W₆PdIr (Pm-3) was studied in DFT-HSE06, where its computed band gap equals 0.00 eV.
Within DFT-HSE06, neutral interstitial N in In₇Te (Fm-3m) (32-atom cell, Te-rich growth conditions) (remark: doubtful: it includes the strain energy of another functional's geometry) is found to have a formation energy of 2.08 eV.